Computed values

## dangling-bond center on nitrogen bonded to two silicon atoms in the interfacial region of SiO2 on Si3N4, depth in a-Si3N4 = 2.9 Å, relative to interface 2
DFT-HSE06 results
remark: one site in one model; this method missed its lab check
transition level above valence band of amorphous Si3N4 (0/-1): 1.34 eV